First-principles data

TASK run on CdIn2GeN4 [I-42m] finished: directional harmonic mean hole mass ⟨1/mh*⟩⁻¹ = 0.255 m_0
HSE06 run on NiCuIn4 [P4/mmm] finished: incompressibility = 76 GPa
PBEsol run on B3N2As [#119], -1.2% axial strain in the [001] direction finished: E(ε) − E(0) = 1.725 meV per atom, uniaxial stress (+ tensile, − compressive) = -5.488 GPa
r²SCAN run on MgTlAsCl6 [#149] (remark: without LO-TO splitting) finished: highest phonon wavenumber at q = 0 (without LO–TO splitting) = 303 cm⁻¹
PBEsol run on Sn3SiGe4 [Pmm2], at 1.5 GPa finished: density of states within about 0.2 eV of the Fermi energy = 0.077 states/eV per atom
MACE-MPA-0 (machine-learned potential) run on YGaN2 [#122] finished: formation energy per atom = -0.90 eV atom⁻¹
LDA run on ordered PbSe0.5S0.25Te0.25 [#65] finished: mean atomic volume = 27.9 Å³ per atom
r²SCAN run on Na2PbCl6 [#164] finished: calculated electronic band gap = 1.66 eV
r²SCAN run on Lu3ZrO [Pm-3m] finished: crystal density = 9.958 g cm⁻³, mean nearest-neighbour (NN) spacing = 2.558 Å, a-axis length = 4.724 Å, ⟨d⟩ from the Lu site to its 2 NNs = 2.362 Å
HSE06 run on Co2CuAl [#225], at the lattice parameters of Rh2CuAl finished: calculated electronic band gap = 0.00 eV
PBEsol run on AlBAsSb [Pmm2], -0.5% biaxial strain in the (001) plane finished: mean atomic volume = 20.5 Å³ per atom
PBEsol run on CdBeZn2O4 [#121] finished: c13 = 128.6 GPa, c33 = 147.3 GPa, c44 = 74.11 GPa, Hill-averaged Poisson ratio = 0.351, longitudinal acoustic velocity (polycrystalline average) = 5.955 km s⁻¹, transverse elastic wave velocity in the polycrystal = 2.855 km s⁻¹
PET-MAD-S 1.6 (machine-learned potential) run on Cd3HgSTe3 [P3m1] finished: c44 = 6.92 GPa, Hill-averaged Poisson ratio = 0.396, longitudinal acoustic velocity (polycrystalline average) = 2.980 km s⁻¹, transverse elastic wave velocity in the polycrystal = 1.238 km s⁻¹, Debye temperature ΘD from the average sound velocity = 130.4 K
PBEsol run on BeCu2GeSe3S [Cm] finished: G_VRH = 34.30 GPa, Young's modulus (Voigt–Reuss–Hill average) = 89.54 GPa, highest Gamma-point phonon wavenumber of the calculated cell = 524.6 cm⁻¹, ΔE_mix vs. I-42m BeCu2GeS4 and I-42m BeCu2GeSe4 = 3.471 meV per atom, Hill-averaged Poisson ratio = 0.305, longitudinal acoustic velocity (polycrystalline average) = 4.856 km s⁻¹
PBEsol+D3(BJ) run on Ba2MgSi [Amm2], on the lattice of Ba2AlSi finished: calculated electronic band gap = 0.00 eV
PBEsol run on MgCu2Al3 [#123] finished: lowest optical phonon frequency at Γ (imaginary shown as negative) = 84.79 cm⁻¹, phonon contribution to the basal-plane electrical resistivity at 300 K = 6.111 μΩ cm, phonon resistivity ρph parallel to c at T = 300 K = 8.798 μΩ cm, EPC constant λ = 0.331, average distance an electron travels between collisions at 300 K = 14.53 nm